We ran MACE-MPA-0 (machine-learned potential) on the neutral In vacancy in InGaN₂ [No. 115] (32-atom cell, chemical potentials of the pure elements) and found that its formation energy is 5.00 eV.
When a neutral Ru-on-Pt antisite in Ru3Pt [Pm-3m] (32-atom cell, Pt-rich) is calculated with TPSS (remark: doubtful: it includes the strain energy of another functional's geometry), the formation energy is 0.09 eV.
When the neutral Y self-interstitial in YTaO₄ [No. 4] (24-atom cell, chemical potentials of the pure elements) is calculated with DFT-r2SCAN (remark: doubtful: it includes the strain energy of another functional's geometry), the formation energy is 3.55 eV.
When the neutral Al self-interstitial in Hf₂Al₃ [No. 43] (30-atom supercell, Hf-rich conditions) is calculated with SevenNet-l3i5 (machine-learned potential), the formation energy is 3.19 eV.
When the neutral Hf vacancy (next to 4 I and 4 Si) in Hf₂Si₂PI [No. 99] (24-atom cell, chemical potentials of the pure elements) is calculated with DFT-PBEsol, the formation energy is 2.02 eV.
We ran DFT-PBEsol on a neutral P-on-Sb antisite in InGaPSb [Pmm2] (32-atom cell, from the pure elements) and found that its formation energy is -0.45 eV.
When a neutral Mg-on-Li antisite in Li2MgAg4Zn [R-3m] (32-atom cell, from the pure elements) is calculated with MACE-MPA-0 (machine-learned potential), the formation energy is 0.05 eV.
We ran PET-OMAD-S (machine-learned potential) on the neutral As vacancy in In₂SbAs [No. 115] (32-atom cell, chemical potentials of the pure elements) and found that its formation energy is 2.16 eV.
We ran SevenNet-0 (machine-learned potential) on neutral Zn on the Au site in B2 ZnAu (32-atom supercell, Au-rich conditions) and found that its formation energy is 0.84 eV.
When the neutral O vacancy (next to 3 Be and 1 Zn) in BeZnO₂ [No. 156] (36-atom cell, chemical potentials of the pure elements) is calculated with DFT-PBEsol (remark: doubtful: it includes the strain energy of another functional's geometry), the formation energy is 5.58 eV.
When neutral Sn on the Si site in SnSiO₄ [No. 65] (24-atom cell, chemical potentials of the pure elements) is calculated with MACE-MPA-0 (machine-learned potential), the formation energy is 3.11 eV.
When the neutral Se vacancy (site 3 of 5) in Cd₆Se₅Te [No. 1] (24-atom cell, chemical potentials of the pure elements) is calculated with DFT-PBE (remark: doubtful: it includes the strain energy of another functional's geometry), the formation energy is 2.46 eV.
We ran DFT (LDA) on the neutral Te self-interstitial in MoSeTe [No. 187] (24-atom cell, chemical potentials of the pure elements) (remark: doubtful: it includes the strain energy of another functional's geometry) and found that its formation energy is 3.27 eV.
We ran PET-MAD-S 1.6 (machine-learned potential) on the neutral Se vacancy (site 1 of 4) in NbW₃Se₈ [No. 25] (24-atom cell, chemical potentials of the pure elements) (remark: doubtful: it includes the strain energy of another functional's geometry) and found that its formation energy is 3.52 eV.
We ran DFT-PBEsol on the neutral Te vacancy in WMoSe₃Te [No. 156] (24-atom cell, chemical potentials of the pure elements) (remark: doubtful: it includes the strain energy of another functional's geometry) and found that its formation energy is 1.89 eV.
We ran DFT-PBEsol on the neutral Ru vacancy in TaRuN [No. 129] (24-atom cell, chemical potentials of the pure elements) (remark: doubtful: it includes the strain energy of another functional's geometry) and found that its formation energy is 1.13 eV.
When a neutral Sn-on-Ge antisite (site 2 of 5) in SnGe5 [P3m1] (24-atom cell, Ge-rich) is calculated with MACE-MPA-0 (machine-learned potential), the formation energy is -0.01 eV.
When neutral Mg on the Ge site in Mg₂GeSiO₆ [No. 146] (40-atom cell, chemical potentials of the pure elements) is calculated with DFT-PBEsol (remark: doubtful: it includes the strain energy of another functional's geometry), the formation energy is 2.77 eV.
When a neutral H interstitial in SnSi7 [R3m] (32-atom cell, Sn-rich) is calculated with DFT-PBEsol, the formation energy is 1.11 eV.
When the neutral Sn self-interstitial in SnSi₃Ge₄ [No. 121] (32-atom cell, chemical potentials of the pure elements) is calculated with DFT-PBEsol (remark: doubtful), the formation energy is 3.37 eV.
When the neutral O vacancy (site 1 of 3) in Rb₂WO₄ [No. 2] (28-atom cell, chemical potentials of the pure elements) is calculated with DFT-r2SCAN (remark: doubtful: it includes the strain energy of another functional's geometry), the formation energy is 5.05 eV.
When the neutral W vacancy in WNb₂ [No. 164] (in-plane biaxial strain of +1%, (0001) orientation (pseudocubic {111}), 27-atom simulation cell, W-rich growth conditions) is calculated with PET-MAD-S 1.6 (machine-learned potential), the formation energy is 3.24 eV.
When neutral P on the Nb site (site 1 of 3) in TaNb₃AsP₃ [No. 8] (24-atom cell, chemical potentials of the pure elements) is calculated with DFT-PBE, the formation energy is 3.93 eV.
When a neutral Al-on-Sb antisite (next to 4 Ga) in Ga2Al3As3Sb2 [P1] (30-atom cell, from the pure elements) is calculated with DFT-PBEsol, the formation energy is 1.43 eV.
When the neutral Be vacancy in LiBeAs [No. 129] (48-atom cell, chemical potentials of the pure elements) is calculated with MACE-MPA-0+D3(BJ) (machine-learned potential), the formation energy is 0.56 eV.
When a neutral Mg-on-Zn antisite in MgZnO2 [R3m] (28-atom cell, from the pure elements) is calculated with LAK (remark: doubtful: it includes the strain energy of another functional's geometry), the formation energy is -2.25 eV.
We ran MACE-MPA-0 (machine-learned potential) on neutral Al on the Pt site in B20 AlPt (32-atom supercell, Pt-rich conditions) and found that its formation energy is 4.31 eV.
We ran WC on neutral Si on the Sn site in Sn₂GeSiO₈ [No. 5] (24-atom cell, chemical potentials of the pure elements) (remark: doubtful: it includes the strain energy of another functional's geometry) and found that its formation energy is -4.03 eV.
When a neutral Ir vacancy in IrCoAl4 [P4/mmm] (24-atom cell, from the pure elements) is calculated with DFT (LDA), the formation energy is 3.09 eV.
We ran PBE+D3(BJ) on the neutral Al vacancy (site 1 of 2) in InGaAlN₃ [No. 156] (36-atom cell, chemical potentials of the pure elements) (remark: doubtful: it includes the strain energy of another functional's geometry) and found that its formation energy is 8.55 eV.
When the neutral S vacancy in GaS [No. 166] (+2.4% biaxial (0001) strain, 52-atom supercell, S-rich conditions) is calculated with PBE+D3(BJ), the formation energy is 3.31 eV.
We ran PBE+D3 on the neutral Sn self-interstitial in wurtzite SnC (36-atom supercell, C-rich conditions) (remark: doubtful: it includes the strain energy of another functional's geometry) and found that its formation energy is 7.34 eV.